Relaxed structures from a DFT study of SiMe3Cl adsorbed on bare amorphous Al2O3

They can include metastable forms and reference structures, such as a clean host or a free molecule. Learned potentials proposed many of the starting structures, and made any amorphous part.

A slab (Al36C3ClH15O57Si), relaxed in r2SCAN+rVV10 with the first 52 atoms held:
113
Lattice="10.3634 0 0 -0.0736 10.699 0 0 0 31" pbc="T T F"
H 0.559 4.656 5
H 9.607 0.713 5.199
H 5.632 10.403 5.731
O 0.467 5.129 5.829
O 9.748 10.666 5.761
H 9.216 6.821 6.071
O 5.081 10.394 6.52
H 5.85 3.325 6.611
H 1.074 0.032 6.696
O 8.667 6.339 6.703
O 9.895 2.857 6.856
O 7.309 9.059 6.923
O 7.394 1.112 7.008
O 5.21 2.731 7.013
O 2.407 3.369 7.13
Al 9.449 4.684 7.081
Al 1.776 5.05 7.104
O 2.843 6.349 7.106
Al 8.641 10.293 7.097
O 1.708 0.529 7.281
Al 1.059 2.227 7.485
Al 5.694 1.061 7.626
O 7.882 4.029 7.639
O 9.609 8.793 7.656
Al 8.473 2.212 7.85
Al 5.698 9.097 7.78
Al 8.071 7.673 7.858
O 3.776 9.044 8.201
Al 3.864 3.176 8.336
O 0.419 4.942 8.326
O 9.387 0.712 8.424
Al 3.141 7.388 8.432
O 4.031 1.361 8.509
O 6.329 7.542 8.528
Al 2.936 10.63 8.5
O 5.972 10.427 8.972
Al 6.879 4.149 9.114
O 0.801 2.328 9.245
O 5.134 4.168 9.174
Al 10.305 8.272 9.16
O 1.593 7.613 9.329
O 9.011 7.104 9.36
O 7.605 2.534 9.503
O 2.728 4.054 9.619
Al 0.226 0.58 9.739
O 4.096 6.629 9.674
Al 0.954 4.024 9.782
O 1.936 10.629 9.955
O 7.274 5.504 10.122
Al 5.875 6.843 10.183
O 9.971 9.604 10.252
Al 4.009 4.947 10.604
Al 5.889 10.109 10.679
Al 8.948 6.038 10.778
Al 8.093 1.827 10.992
O 10.146 4.616 11.001
Al 1.834 7.175 11.051
O 6.293 8.393 11.146
O 9.777 1.371 11.176
O 7.252 0.366 11.475
O 0.108 7.341 11.495
O 4.399 10.539 11.548
O 2.458 5.627 11.626
O 4.574 3.484 11.704
O 5.207 5.952 11.65
Al 2.527 10.357 11.686
O 2.548 8.517 11.927
Al 10.1 9.017 11.934
O 2.348 1.494 12.216
O 7.577 2.799 12.406
Al 0.6 1.378 12.512
O 8.527 5.832 12.501
O 0.773 10.32 12.545
Al 3.499 2.631 12.83
Al 6.91 8.34 12.822
O 8.546 9.057 12.78
Al 5.923 3.275 12.853
Al 9.889 4.647 12.883
Al 7.792 10.626 13.138
O 0 2.879 13.187
Al 4.848 0.041 13.328
Al 2.391 5.384 13.395
Al 5.126 6.063 13.372
O 5 1.807 13.519
O 6.275 9.859 13.591
Al 2.68 8.372 13.747
O 0.71 5.563 13.828
Al 8.722 2.627 13.853
O 2.963 3.865 13.868
O 6.085 4.657 13.93
O 3.528 6.708 13.903
O 6.454 7.085 13.868
O 3.422 9.918 13.959
Al 7.737 5.745 14.145
O 8.665 0.972 14.19
O 8.694 4.226 14.421
O 1.138 8.154 14.465
Al 0.081 6.888 14.855
O 8.789 6.763 15.132
H 0.729 3.342 15.525
H 2.132 3.037 16.529
C 1.044 3.112 16.544
H 0.633 2.137 16.824
H 8.575 4.809 16.888
Cl 1.168 6.293 16.95
Si 0.464 4.401 17.729
C 8.995 4.57 17.866
H 8.56 3.63 18.216
H 8.719 5.362 18.563
H 2.406 4.331 19.255
C 1.322 4.313 19.372
H 1.055 3.379 19.874
H 1.031 5.139 20.022

A slab (Al36C3ClH15O57Si), relaxed in r2SCAN+rVV10 with the first 52 atoms held:
113
Lattice="10.3634 0 0 -0.0736 10.699 0 0 0 31" pbc="T T F"
H 0.559 4.656 5
H 9.607 0.713 5.199
H 5.632 10.403 5.731
O 0.467 5.129 5.829
O 9.748 10.666 5.761
H 9.216 6.821 6.071
O 5.081 10.394 6.52
H 5.85 3.325 6.611
H 1.074 0.032 6.696
O 8.667 6.339 6.703
O 9.895 2.857 6.856
O 7.309 9.059 6.923
O 7.394 1.112 7.008
O 5.21 2.731 7.013
O 2.407 3.369 7.13
Al 9.449 4.684 7.081
Al 1.776 5.05 7.104
O 2.843 6.349 7.106
Al 8.641 10.293 7.097
O 1.708 0.529 7.281
Al 1.059 2.227 7.485
Al 5.694 1.061 7.626
O 7.882 4.029 7.639
O 9.609 8.793 7.656
Al 8.473 2.212 7.85
Al 5.698 9.097 7.78
Al 8.071 7.673 7.858
O 3.776 9.044 8.201
Al 3.864 3.176 8.336
O 0.419 4.942 8.326
O 9.387 0.712 8.424
Al 3.141 7.388 8.432
O 4.031 1.361 8.509
O 6.329 7.542 8.528
Al 2.936 10.63 8.5
O 5.972 10.427 8.972
Al 6.879 4.149 9.114
O 0.801 2.328 9.245
O 5.134 4.168 9.174
Al 10.305 8.272 9.16
O 1.593 7.613 9.329
O 9.011 7.104 9.36
O 7.605 2.534 9.503
O 2.728 4.054 9.619
Al 0.226 0.58 9.739
O 4.096 6.629 9.674
Al 0.954 4.024 9.782
O 1.936 10.629 9.955
O 7.274 5.504 10.122
Al 5.875 6.843 10.183
O 9.971 9.604 10.252
Al 4.009 4.947 10.604
Al 5.866 10.115 10.681
Al 8.938 6.022 10.763
Al 8.108 1.835 10.997
O 10.126 4.62 10.981
Al 1.887 7.188 11.057
O 9.784 1.363 11.162
O 6.262 8.4 11.163
O 7.287 0.336 11.405
O 0.161 7.334 11.521
O 2.474 5.622 11.624
O 5.215 5.939 11.642
O 4.396 10.552 11.597
O 4.541 3.465 11.732
Al 2.497 10.373 11.689
Al 10.11 8.995 11.89
O 2.608 8.515 11.962
O 2.266 1.439 12.324
O 7.545 2.692 12.493
O 8.534 5.875 12.49
O 0.794 10.233 12.539
Al 0.44 1.284 12.654
O 8.567 8.989 12.747
Al 6.9 8.355 12.834
Al 3.44 2.6 12.854
Al 5.887 3.237 12.895
Al 9.884 4.635 12.872
Al 7.907 10.614 13.014
O 0.021 2.937 13.176
Al 4.881 0.033 13.379
Al 2.391 5.362 13.392
Al 5.126 6.05 13.363
O 4.954 1.799 13.564
O 6.387 9.94 13.602
O 9.168 0.891 13.776
O 0.707 5.612 13.78
Al 2.74 8.35 13.787
Al 8.752 2.613 13.925
O 2.936 3.848 13.894
O 6.092 4.655 13.924
O 3.533 6.671 13.912
O 6.434 7.095 13.87
Al 7.728 5.746 14.131
O 3.569 9.82 14.101
O 8.72 4.268 14.372
Al -0.009 7.005 14.569
O 1.21 8.159 14.579
O 8.775 6.831 15.091
H 9.805 9.96 15.671
H 0.477 2.142 15.8
Cl 7.359 1.934 15.886
H 8.237 9.483 16.347
C 9.164 10.024 16.552
C 0.044 2.205 16.802
H 10.14 3.247 16.985
Si 8.962 1.075 17.072
H 9.669 9.496 17.367
H 0.841 1.93 17.5
C 8.27 1.221 18.787
H 7.356 0.633 18.894
H 8.043 2.257 19.039
H 8.997 0.845 19.511

A slab (Al36C3ClH15O57Si), relaxed in r2SCAN+rVV10 with the first 52 atoms held:
113
Lattice="10.3634 0 0 -0.0736 10.699 0 0 0 31" pbc="T T F"
H 0.559 4.656 5
H 9.607 0.713 5.199
H 5.632 10.403 5.731
O 0.467 5.129 5.829
O 9.748 10.666 5.761
H 9.216 6.821 6.071
O 5.081 10.394 6.52
H 5.85 3.325 6.611
H 1.074 0.032 6.696
O 8.667 6.339 6.703
O 9.895 2.857 6.856
O 7.309 9.059 6.923
O 7.394 1.112 7.008
O 5.21 2.731 7.013
O 2.407 3.369 7.13
Al 9.449 4.684 7.081
Al 1.776 5.05 7.104
O 2.843 6.349 7.106
Al 8.641 10.293 7.097
O 1.708 0.529 7.281
Al 1.059 2.227 7.485
Al 5.694 1.061 7.626
O 7.882 4.029 7.639
O 9.609 8.793 7.656
Al 8.473 2.212 7.85
Al 5.698 9.097 7.78
Al 8.071 7.673 7.858
O 3.776 9.044 8.201
Al 3.864 3.176 8.336
O 0.419 4.942 8.326
O 9.387 0.712 8.424
Al 3.141 7.388 8.432
O 4.031 1.361 8.509
O 6.329 7.542 8.528
Al 2.936 10.63 8.5
O 5.972 10.427 8.972
Al 6.879 4.149 9.114
O 0.801 2.328 9.245
O 5.134 4.168 9.174
Al 10.305 8.272 9.16
O 1.593 7.613 9.329
O 9.011 7.104 9.36
O 7.605 2.534 9.503
O 2.728 4.054 9.619
Al 0.226 0.58 9.739
O 4.096 6.629 9.674
Al 0.954 4.024 9.782
O 1.936 10.629 9.955
O 7.274 5.504 10.122
Al 5.875 6.843 10.183
O 9.971 9.604 10.252
Al 4.009 4.947 10.604
Al 5.865 10.114 10.68
Al 8.938 6.022 10.763
Al 8.108 1.834 10.996
O 10.126 4.619 10.981
Al 1.886 7.187 11.057
O 9.784 1.362 11.163
O 6.262 8.4 11.163
O 7.286 0.336 11.406
O 0.16 7.334 11.521
O 2.474 5.622 11.624
O 5.215 5.939 11.642
O 4.396 10.55 11.597
O 4.541 3.465 11.73
Al 2.496 10.373 11.688
Al 10.109 8.994 11.89
O 2.607 8.515 11.963
O 2.265 1.438 12.324
O 7.545 2.693 12.49
O 8.534 5.873 12.49
O 0.792 10.232 12.54
Al 0.44 1.284 12.656
O 8.566 8.989 12.747
Al 6.9 8.354 12.834
Al 3.44 2.6 12.852
Al 5.887 3.236 12.892
Al 9.884 4.634 12.873
Al 7.905 10.613 13.014
O 0.02 2.935 13.178
Al 4.88 0.033 13.378
Al 2.391 5.362 13.392
Al 5.125 6.049 13.363
O 4.952 1.798 13.56
O 6.386 9.939 13.602
O 9.164 0.891 13.78
O 0.707 5.61 13.779
Al 2.739 8.35 13.787
Al 8.75 2.613 13.924
O 2.939 3.849 13.892
O 6.091 4.654 13.923
O 3.533 6.671 13.912
O 6.434 7.095 13.87
Al 7.728 5.745 14.131
O 3.568 9.82 14.101
O 8.719 4.267 14.373
Al -0.009 7.002 14.57
O 1.209 8.157 14.58
O 8.775 6.828 15.091
H 9.689 9.879 15.656
Cl 7.322 1.942 15.871
H 0.414 2.03 15.885
H 8.064 9.451 16.218
C 9 9.938 16.5
C 10.345 2.057 16.889
Si 8.848 0.978 17.076
H 10.123 3.097 17.134
H 9.428 9.35 17.318
H 0.76 1.703 17.572
H 7.164 0.525 18.819
C 8.099 1.086 18.769
H 7.897 2.119 19.055
H 8.786 0.656 19.503

A slab (Al36C3ClH15O57Si), relaxed in r2SCAN+rVV10 with the first 52 atoms held:
113
Lattice="10.3634 0 0 -0.0736 10.699 0 0 0 31" pbc="T T F"
H 0.559 4.656 5
H 9.607 0.713 5.199
H 5.632 10.403 5.731
O 0.467 5.129 5.829
O 9.748 10.666 5.761
H 9.216 6.821 6.071
O 5.081 10.394 6.52
H 5.85 3.325 6.611
H 1.074 0.032 6.696
O 8.667 6.339 6.703
O 9.895 2.857 6.856
O 7.309 9.059 6.923
O 7.394 1.112 7.008
O 5.21 2.731 7.013
O 2.407 3.369 7.13
Al 9.449 4.684 7.081
Al 1.776 5.05 7.104
O 2.843 6.349 7.106
Al 8.641 10.293 7.097
O 1.708 0.529 7.281
Al 1.059 2.227 7.485
Al 5.694 1.061 7.626
O 7.882 4.029 7.639
O 9.609 8.793 7.656
Al 8.473 2.212 7.85
Al 5.698 9.097 7.78
Al 8.071 7.673 7.858
O 3.776 9.044 8.201
Al 3.864 3.176 8.336
O 0.419 4.942 8.326
O 9.387 0.712 8.424
Al 3.141 7.388 8.432
O 4.031 1.361 8.509
O 6.329 7.542 8.528
Al 2.936 10.63 8.5
O 5.972 10.427 8.972
Al 6.879 4.149 9.114
O 0.801 2.328 9.245
O 5.134 4.168 9.174
Al 10.305 8.272 9.16
O 1.593 7.613 9.329
O 9.011 7.104 9.36
O 7.605 2.534 9.503
O 2.728 4.054 9.619
Al 0.226 0.58 9.739
O 4.096 6.629 9.674
Al 0.954 4.024 9.782
O 1.936 10.629 9.955
O 7.274 5.504 10.122
Al 5.875 6.843 10.183
O 9.971 9.604 10.252
Al 4.009 4.947 10.604
Al 5.889 10.108 10.68
Al 8.948 6.039 10.78
Al 8.092 1.828 10.993
O 10.145 4.617 11.002
Al 1.836 7.177 11.05
O 6.292 8.393 11.148
O 9.775 1.37 11.175
O 7.251 0.366 11.473
O 0.111 7.34 11.494
O 2.458 5.627 11.621
O 4.399 10.541 11.551
O 4.572 3.488 11.71
O 5.207 5.953 11.65
Al 2.527 10.357 11.685
O 2.555 8.516 11.925
Al 10.102 9.016 11.935
O 2.347 1.493 12.216
O 7.575 2.795 12.411
Al 0.596 1.376 12.512
O 8.524 5.841 12.502
O 0.776 10.319 12.542
Al 3.498 2.627 12.828
Al 6.915 8.339 12.824
O 8.548 9.058 12.777
Al 5.924 3.276 12.859
Al 9.881 4.648 12.887
Al 7.795 10.626 13.135
O 0.003 2.881 13.184
Al 4.849 0.039 13.331
Al 2.387 5.383 13.384
Al 5.128 6.067 13.371
O 4.997 1.807 13.525
O 6.278 9.861 13.592
Al 2.68 8.37 13.746
O 0.712 5.557 13.832
Al 8.73 2.627 13.859
O 2.945 3.857 13.869
O 6.073 4.657 13.938
O 3.525 6.7 13.905
O 6.453 7.088 13.872
O 3.427 9.913 13.966
O 8.678 0.969 14.182
Al 7.74 5.751 14.157
O 8.688 4.231 14.409
O 1.13 8.155 14.446
Al 0.085 6.884 14.851
O 8.793 6.779 15.126
H 1.011 3.262 15.466
H 3.751 4.27 16.074
C 0.744 3.178 16.52
H 10.043 3.388 16.636
H 0.938 2.151 16.844
Cl 1.165 6.349 16.997
C 3.578 4.259 17.152
H 3.98 3.318 17.539
Si 1.769 4.337 17.522
H 4.126 5.078 17.619
C 1.393 4.28 19.337
H 0.327 4.418 19.526
H 1.685 3.306 19.739
H 1.941 5.048 19.885

A slab (Al36C3ClH15O57Si), relaxed in r2SCAN+rVV10 with the first 52 atoms held:
113
Lattice="10.3634 0 0 -0.0736 10.699 0 0 0 31" pbc="T T F"
H 0.559 4.656 5
H 9.607 0.713 5.199
H 5.632 10.403 5.731
O 0.467 5.129 5.829
O 9.748 10.666 5.761
H 9.216 6.821 6.071
O 5.081 10.394 6.52
H 5.85 3.325 6.611
H 1.074 0.032 6.696
O 8.667 6.339 6.703
O 9.895 2.857 6.856
O 7.309 9.059 6.923
O 7.394 1.112 7.008
O 5.21 2.731 7.013
O 2.407 3.369 7.13
Al 9.449 4.684 7.081
Al 1.776 5.05 7.104
O 2.843 6.349 7.106
Al 8.641 10.293 7.097
O 1.708 0.529 7.281
Al 1.059 2.227 7.485
Al 5.694 1.061 7.626
O 7.882 4.029 7.639
O 9.609 8.793 7.656
Al 8.473 2.212 7.85
Al 5.698 9.097 7.78
Al 8.071 7.673 7.858
O 3.776 9.044 8.201
Al 3.864 3.176 8.336
O 0.419 4.942 8.326
O 9.387 0.712 8.424
Al 3.141 7.388 8.432
O 4.031 1.361 8.509
O 6.329 7.542 8.528
Al 2.936 10.63 8.5
O 5.972 10.427 8.972
Al 6.879 4.149 9.114
O 0.801 2.328 9.245
O 5.134 4.168 9.174
Al 10.305 8.272 9.16
O 1.593 7.613 9.329
O 9.011 7.104 9.36
O 7.605 2.534 9.503
O 2.728 4.054 9.619
Al 0.226 0.58 9.739
O 4.096 6.629 9.674
Al 0.954 4.024 9.782
O 1.936 10.629 9.955
O 7.274 5.504 10.122
Al 5.875 6.843 10.183
O 9.971 9.604 10.252
Al 4.009 4.947 10.604
Al 5.89 10.11 10.683
Al 8.934 6.03 10.774
Al 8.105 1.824 10.994
O 10.137 4.621 10.992
Al 1.838 7.173 11.05
O 6.299 8.391 11.148
O 9.787 1.359 11.186
O 7.267 0.357 11.47
O 0.119 7.356 11.534
O 2.454 5.623 11.618
O 5.208 5.953 11.645
O 4.409 10.537 11.56
O 4.569 3.493 11.7
Al 2.54 10.352 11.699
O 2.56 8.502 11.926
Al 10.088 9.039 11.914
O 2.343 1.48 12.218
O 7.586 2.792 12.411
O 8.529 5.846 12.503
Al 0.596 1.362 12.552
O 0.778 10.299 12.556
Al 3.498 2.622 12.819
Al 5.926 3.267 12.843
Al 6.905 8.337 12.829
O 8.552 9.044 12.79
Al 9.876 4.628 12.876
Al 7.798 10.623 13.135
O 0.003 2.889 13.176
Al 4.855 0.045 13.361
Al 2.386 5.369 13.385
Al 5.125 6.051 13.366
O 5.007 1.809 13.486
O 6.285 9.86 13.597
Al 2.706 8.347 13.739
O 0.7 5.586 13.792
Al 8.738 2.626 13.869
O 2.945 3.85 13.856
O 6.087 4.65 13.918
O 3.526 6.687 13.897
O 6.441 7.08 13.868
O 3.409 9.907 13.926
O 8.722 0.958 14.155
Al 7.717 5.73 14.152
O 8.695 4.235 14.407
O 1.196 8.147 14.548
Al -0.015 6.987 14.589
H 1.695 0.48 14.925
O 8.771 6.806 15.093
H 1.823 2.223 15.354
C 1.571 1.223 15.719
H 0.524 1.214 16.036
Cl 4.664 0.845 16.595
H 2.343 9.002 16.83
Si 2.646 0.734 17.158
C 2.246 9.682 17.679
H 1.223 9.588 18.056
H 2.693 2.945 18.254
H 2.931 9.363 18.466
C 2.454 1.928 18.57
H 1.423 1.92 18.935
H 3.111 1.669 19.402

A slab (Al36C3ClH15O57Si), relaxed in r2SCAN+rVV10 with the first 52 atoms held:
113
Lattice="10.3634 0 0 -0.0736 10.699 0 0 0 31" pbc="T T F"
H 0.559 4.656 5
H 9.607 0.713 5.199
H 5.632 10.403 5.731
O 0.467 5.129 5.829
O 9.748 10.666 5.761
H 9.216 6.821 6.071
O 5.081 10.394 6.52
H 5.85 3.325 6.611
H 1.074 0.032 6.696
O 8.667 6.339 6.703
O 9.895 2.857 6.856
O 7.309 9.059 6.923
O 7.394 1.112 7.008
O 5.21 2.731 7.013
O 2.407 3.369 7.13
Al 9.449 4.684 7.081
Al 1.776 5.05 7.104
O 2.843 6.349 7.106
Al 8.641 10.293 7.097
O 1.708 0.529 7.281
Al 1.059 2.227 7.485
Al 5.694 1.061 7.626
O 7.882 4.029 7.639
O 9.609 8.793 7.656
Al 8.473 2.212 7.85
Al 5.698 9.097 7.78
Al 8.071 7.673 7.858
O 3.776 9.044 8.201
Al 3.864 3.176 8.336
O 0.419 4.942 8.326
O 9.387 0.712 8.424
Al 3.141 7.388 8.432
O 4.031 1.361 8.509
O 6.329 7.542 8.528
Al 2.936 10.63 8.5
O 5.972 10.427 8.972
Al 6.879 4.149 9.114
O 0.801 2.328 9.245
O 5.134 4.168 9.174
Al 10.305 8.272 9.16
O 1.593 7.613 9.329
O 9.011 7.104 9.36
O 7.605 2.534 9.503
O 2.728 4.054 9.619
Al 0.226 0.58 9.739
O 4.096 6.629 9.674
Al 0.954 4.024 9.782
O 1.936 10.629 9.955
O 7.274 5.504 10.122
Al 5.875 6.843 10.183
O 9.971 9.604 10.252
Al 4.009 4.947 10.604
Al 5.886 10.122 10.676
Al 8.968 6.053 10.78
Al 8.095 1.84 11
O 10.136 4.599 11.004
Al 1.827 7.165 11.038
O 6.29 8.401 11.131
O 9.776 1.391 11.171
O 7.245 0.38 11.485
O 0.092 7.317 11.45
O 4.397 10.544 11.546
O 2.454 5.624 11.628
O 4.591 3.48 11.691
O 5.202 5.961 11.654
Al 2.524 10.374 11.672
O 2.532 8.531 11.88
Al 10.143 8.991 11.981
O 2.353 1.525 12.19
O 7.59 2.815 12.423
Al 0.611 1.403 12.492
O 8.547 5.852 12.52
O 0.781 10.357 12.524
Al 3.507 2.642 12.822
Al 5.923 3.259 12.849
Al 6.913 8.344 12.789
O 8.548 9.06 12.791
Al 9.893 4.625 12.874
Al 7.78 10.629 13.143
O -0.014 2.867 13.217
Al 4.83 0.033 13.327
Al 2.375 5.389 13.405
Al 5.091 6.077 13.37
O 5 1.799 13.513
O 6.26 9.84 13.584
Al 2.609 8.388 13.697
O 0.687 5.549 13.808
O 6.483 7.065 13.829
Al 8.721 2.628 13.901
O 3.011 3.894 13.853
O 6.07 4.661 13.917
O 3.497 6.746 13.888
O 3.385 9.917 13.933
Al 7.679 5.675 14.076
O 8.592 0.977 14.236
O 0.958 8.174 14.171
O 8.684 4.249 14.435
Al 0.215 6.835 14.95
O 8.768 6.778 15.233
H 6.129 8.611 15.904
H 9.022 9.69 16.213
H 5.73 6.976 16.449
C 6.372 7.84 16.634
Cl 1.281 6.356 16.748
Si 8.185 7.419 16.721
C 9.151 8.976 17.032
H 10.22 8.805 17.168
H 6.105 8.218 17.627
H 7.816 5.204 17.722
H 8.778 9.452 17.942
C 8.364 6.103 18.02
H 9.4 5.823 18.201
H 7.926 6.45 18.96
